Simulation summary

| compound | space group | case | theory | remark | result |
|---|---|---|---|---|---|
| Cu2MnF8 | I-42m | - | r2SCAN+U | - | distance between the nearest copper and fluorine atoms 1.90 Å; distance between the nearest manganese and fluorine atoms 1.93 Å |
| GaCrV2O6 (gallium chromium vanadium oxide) | R3 | - | r2SCAN+U | - | maximum phonon frequency 694 cm^-1; highest Γ-point LO phonon wavenumber 683 cm^-1; DOS-weighted average phonon frequency ωav 386 cm^-1; Debye temperature ΘD based on the mean phonon frequency ⟨ω⟩ 741 K; widest phononic band gap 0 cm^-1; E_ZPE 71.8 meV atom⁻¹ |
| KHSeO3 | P-1 | - | DFT-r2SCAN | - | maximum phonon frequency 3191 cm^-1; highest Γ-point LO phonon wavenumber 3191 cm^-1; DOS-weighted average phonon frequency ωav 529 cm^-1; Debye temperature ΘD based on the mean phonon frequency ⟨ω⟩ 1015 K; widest phononic band gap 1850 cm^-1; E_ZPE 98.4 meV atom⁻¹ |
| YScW2N6 | C2/c | at 600 K | DFT-r2SCAN | - | lattice contribution to the thermal conductivity 4.0 W m-1 K-1; isotope-pure lattice thermal conductivity (LTC) 4.0 W m-1 K-1; phonon thermal conductivity for a grain size of 100 nm 2.9 W m-1 K-1; lattice component of thermal diffusivity 1.6 mm²/s; volumetric heat capacity at constant volume 2.50 MJ/(m³ K); anharmonic linewidth/frequency (heat-capacity-weighted, %) 3.6 |
| BaPd2S4 | P21/m | - | r2SCAN+SOC | The undoped crystal's own electrons and holes change the coefficient by 10 μV/K or more up to 10¹⁸ per cm³ at 900 K, and the second set's often at heavier doping and lower temperature too. Those values hang on the gap, and on giving electrons and holes the same relaxation time. r2SCAN usually makes a gap too narrow. HSE06 gives these bands a gap of 1.78 eV | intrinsic carrier concentration at 600 K 7.4e+15 cm⁻³; intrinsic carrier concentration at 900 K 4.4e+17 cm⁻³ |
| LiCaGaN2 (lithium calcium gallium nitride) | P2_1/c | n-type carriers | HSE06+SOC | - | peak relaxation-time-normalized power factor at 300 K 10 ×10¹⁰ W/(m K² s); peak relaxation-time-normalized power factor at 600 K 32 ×10¹⁰ W/(m K² s); peak relaxation-time-normalized power factor at 900 K 54 ×10¹⁰ W/(m K² s) |
| Sr2SnTe2S2 | P2_1/m | - | r2SCAN+SOC | The undoped crystal's own electrons and holes change the coefficient by 10 μV/K or more up to 10¹⁸ per cm³ at 600 K and up to 10¹⁹ at 900 K, and the second set's often at heavier doping and lower temperature too. Those values, of which some even have their sign reversed, hang on the gap, and on giving electrons and holes the same relaxation time. r2SCAN usually makes a gap too narrow. HSE06 gives these bands a gap of 0.87 eV | thermopower S (undoped, T = 300 K) -288 μV/K; thermopower S (undoped, T = 600 K) -214 μV/K; thermopower S (undoped, T = 900 K) -194 μV/K |
| Ag2BeSiTe4 | I-4 | - | DFT-r2SCAN | signs depend on the cell's orientation | second-order nonlinear coefficient d14 88.8 pm/V; second-order nonlinear coefficient d31 26.9 pm/V |
| Zr2SeS3 | Pmn2_1 | - | r2SCAN+rVV10 | - | maximum phonon frequency 339 cm^-1; DOS-weighted average phonon frequency ωav 201 cm^-1; Debye temperature ΘD based on the mean phonon frequency ⟨ω⟩ 385 K; widest phononic band gap 0 cm^-1; E_ZPE 37.3 meV atom⁻¹; constant-volume specific heat capacity at 298 K 0.383 J g⁻¹ K⁻¹ |
| Tl2Co(H2P2O7)2·2H2O | P-1 | - | r2SCAN+U and HSE06 | - | static k value 7.9 |
| Cu2InGaSe4 (copper indium gallium selenide) | I-4 | n-type carriers | HSE06+SOC | - | peak relaxation-time-normalized power factor at 300 K 1.2 ×10¹⁰ W/(m K² s); peak relaxation-time-normalized power factor at 600 K 3.4 ×10¹⁰ W/(m K² s); peak relaxation-time-normalized power factor at 900 K 6.1 ×10¹⁰ W/(m K² s) |
| alpha-Ca(BH4)2 | Fddd | electrons | r2SCAN+SOC | - | peak relaxation-time-normalized power factor at 300 K 3.7 ×10¹⁰ W/(m K² s); peak relaxation-time-normalized power factor at 600 K 10 ×10¹⁰ W/(m K² s); peak relaxation-time-normalized power factor at 900 K 17 ×10¹⁰ W/(m K² s) |